DFT results

With r2SCAN, we obtain for CoSi₂(001)/Si(001) interface, sevenfold-coordinated structure, with Y substituted for Co (areal density 1.69 × 10¹⁴ cm⁻²) (remark: another sort of site lies lower; a lone dopant may differ; an idealized interface; this method failed its lab check) an n-SBH shift relative to the undoped interface of -0.35 eV. With HSE06, we obtain for substitutional As on the Ge/Si site at the Ti₅Si₃(0001)/Si₀.₅Ge₀.₅(111) interface (areal density 1.88 × 10¹⁴ cm⁻²) (remark: another sort of site lies lower; an idealized interface; the same calculation in r2SCAN failed its lab check) an n-SBH shift relative to the undoped interface of -0.02 eV. With r2SCAN, we obtain for Ge(001)/NiGe(010) heterointerface with Sb atoms occupying Ge sites (areal density 0.78 × 10¹⁴ cm⁻²) (remark: the Fermi level reaches a band edge; an idealized interface; this method failed its lab check) an n-SBH shift relative to the undoped interface of -0.06 eV. Calculations on In in place of Ge at the interface of NiGe(001) on Ge(001) (1.03×10¹⁴ per cm²) with r2SCAN (remark: the Fermi level reaches a band edge; an idealized interface; this method failed its lab check) yield an n-SBH shift relative to the undoped interface of 0.01 eV. Calculations on NiAl(001)/GaAs(001) interface with Si substituted for Ga (areal density 0.78 × 10¹⁴ cm⁻²) with r2SCAN (remark: an idealized interface; this method failed its lab check on Si and Ge) yield an n-SBH shift relative to the undoped interface of -0.22 eV. Calculations on TiN(001)/InP(001) interface with Ga substituted for In (areal density 1.43 × 10¹⁴ cm⁻²) with r2SCAN (remark: the Fermi level reaches a band edge; an idealized interface; this method failed its lab check on Si and Ge) yield an n-SBH shift relative to the undoped interface of 0.02 eV. With HSE06, we obtain for Al_Si substitutional impurity at the CoSi₂(110)∥Si(110) interface (areal density 1.59 × 10¹⁴ cm⁻²) (remark: an idealized interface; the same calculation in r2SCAN failed its lab check) an n-SBH shift relative to the undoped interface of 0.04 eV. With HSE06, we obtain for substitutional Ga on the Ge/Si site at the Ti₅Si₃(0001)/Si₀.₅Ge₀.₅(111) interface (areal density 1.88 × 10¹⁴ cm⁻²) (remark: another sort of site lies lower; an idealized interface; the same calculation in r2SCAN failed its lab check) an n-SBH shift relative to the undoped interface of 0.08 eV. With HSE06, we obtain for Al in place of Si at the interface of Mo(110) on 4H-SiC(0001) (1.22×10¹⁴ per cm²) (remark: a lone dopant may differ; an idealized interface; the same calculation in r2SCAN failed its lab check on Si and Ge) an n-SBH shift relative to the undoped interface of 0.49 eV. With HSE06, we obtain for Cl interstitial at the Er₃Si₅/Si interface with Er₃Si₅(112̄1) ∥ Si(001) (areal density 1.69 × 10¹⁴ cm⁻²) (remark: another sort of site lies lower; a nearly equal site gives another shift; a coarse k-mesh; a lone dopant may differ; an idealized interface; the same calculation in r2SCAN failed its lab check) an n-SBH shift relative to the undoped interface of -0.50 eV. Calculations on C54-TiSi₂(311)//Si(111) interface, Sb on Si site (areal density 1.3 × 10¹⁴ cm⁻²) with r2SCAN (remark: an idealized interface; this method failed its lab check) yield an n-SBH shift relative to the undoped interface of -0.12 eV. With HSE06, we obtain for F as an interstitial at the interface of Mo(110) on 4H-SiC(0001) (1.22×10¹⁴ per cm²) (remark: another sort of site lies lower; a lone dopant may differ; an idealized interface; the same calculation in r2SCAN failed its lab check on Si and Ge) an n-SBH shift relative to the undoped interface of -0.15 eV.